Computed values

crystal, space group, case, method, remark, result
SnPt₂S₆, P3̄1m, -1% (0001) biaxial strain, DFT (LDA), -, hole mass (harmonic mean over directions) 0.764 m_e
W₂MoS₅Se, Cm, "uniaxial [010] strain of +2%, laterally clamped", PBE+D3(BJ), -, "hole mass (harmonic mean over directions) 0.654 m_e; energy relative to the unstrained cell 4.786 meV/atom; uniaxial stress, positive in tension 4.384 GPa"
barium hexafluoridoplatinate(IV), R3̄, -, DFT-PBE, doubtful, hole mass (harmonic mean over directions) 4.279 m_e
Sr₂PbZrO₆, Fm3̄m, -, DFT (LDA), doubtful, hole mass (harmonic mean over directions) 1.223 m_e
CdInAlO₄, R3m, -1.6% (112̄0) biaxial strain, DFT-PBEsol, doubtful, hole mass (harmonic mean over directions) 2.515 m_e
YGaN₂, I4₁/amd, -, WC, -, hole mass (harmonic mean over directions) 0.513 m_e
Pb₃SnTi₂O₉, Pmm2, -, revTPSS, doubtful, hole mass (harmonic mean over directions) 0.633 m_e
CdZn3O4, Cm, -, DFT-PBE, -, hole mass (harmonic mean over directions) 0.235 m_e
Mg₃GeO₄, Cm, -, vdW-DF2, -, hole mass (harmonic mean over directions) 2.086 m_e
La₄Y₂O₉, C2/m, "(100)-plane biaxial strain: -2.25%, cell clamped out of plane", DFT-r2SCAN, -, "hole mass (harmonic mean over directions) 1.583 m_e; energy relative to the unstrained cell 17.38 meV/atom; mean in-plane stress, positive in tension -8.162 GPa"
HfZrGe₂O₈, I4̄, "(100)-plane biaxial strain: +3%, cell clamped out of plane", DFT-PBE, -, "hole mass (harmonic mean over directions) 1.429 m_e; energy relative to the unstrained cell 24.26 meV/atom; mean in-plane stress, positive in tension 11.68 GPa"
MgGaAlSe4, I-4, at 4 GPa, DFT-PBEsol, -, hole mass (harmonic mean over directions) 0.387 m_e
GaAl₃N₄, P4̄3m, -, DFT-PBEsol, doubtful, hole mass (harmonic mean over directions) 0.628 m_e
Sc2InGaO6, R3, +1% biaxial strain in the (0001) plane, DFT-PBE, doubtful, hole mass (harmonic mean over directions) 2.811 m_e
BiSbTe₃, -, "2D slab, in-plane εxx = εyy = +3%", rSCAN, -, hole mass (harmonic mean over directions) 0.343 m_e
Ti₃Pt₃Ge₂Si, C222, -, DFT-PBEsol, -, hole mass (harmonic mean over directions) 0.684 m_e
H₄MgCdO₄, -, 2D slab, DFT-PBEsol, doubtful, hole mass (harmonic mean over directions) 1.159 m_e
Bi₂As₄SeTe₈, Cm, with the lattice vectors of Bi₂Sb₄SeTe₈, PBE+D3(BJ), doubtful: the gap is so narrow that the bands may be inverted, hole mass (harmonic mean over directions) 0.214 m_e
NaLiS₂, P3m1, +1.5% (0001) biaxial strain, DFT-PBE, -, "hole mass (harmonic mean over directions) 1.466 m_e; energy relative to the unstrained cell 2.120 meV/atom; mean in-plane stress, positive in tension 1.117 GPa"
SiSn, R3m, -, DFT-PBEsol, doubtful: the gap is so narrow that the bands may be inverted, hole mass (harmonic mean over directions) 0.096 m_e
Sr₂TiPbO₆, P4/mmm, -, DFT-PBEsol, -, hole mass (harmonic mean over directions) 1.216 m_e
PbSi₉, I4̄, -, GLLB-SC, -, hole mass (harmonic mean over directions) 0.224 m_e
In₃AlO₆, Cm, -, DFT-PBE, doubtful, hole mass (harmonic mean over directions) 2.027 m_e
SnGeO₄, Pnc2, +1.5% (001) biaxial strain, revTPSS, doubtful, hole mass (harmonic mean over directions) 1.841 m_e
HfZrS4, P4/nbm, -, DFT-PBE, doubtful, hole mass (harmonic mean over directions) 0.343 m_e
ScPtSb, F4̄3m, with the lattice vectors of ScNiSb, DFT-PBEsol, -, hole mass (harmonic mean over directions) 0.306 m_e; shear modulus (Hill average) 75.26 GPa; Young's modulus (Hill average) 203.3 GPa; elastic constant C11 309.7 GPa; elastic constant C12 184.7 GPa
Mg3NCl3, Pm-3m, -, DFT-PBEsol, doubtful, hole mass (harmonic mean over directions) 0.632 m_e
KSrCO₃F, P6̄m2, -, DFT-r2SCAN, doubtful, hole mass (harmonic mean over directions) 1.988 m_e
Cu₂InGaO₄, P3̄m1, -, DFT-PBE, doubtful, hole mass (harmonic mean over directions) 3.074 m_e
cubic perovskite caesium calcium fluoride, Pm3̄m, +3% (001) biaxial strain, DFT-PBE, doubtful, hole mass (harmonic mean over directions) 3.727 m_e
MnZnOS, P3m1, -, PBE+U, -, hole mass (harmonic mean over directions) 0.382 m_e; largest spin moment on one atom 4.513 μB
Sr2SbTaO6, I4/m, -, DFT-PBE, -, hole mass (harmonic mean over directions) 0.377 m_e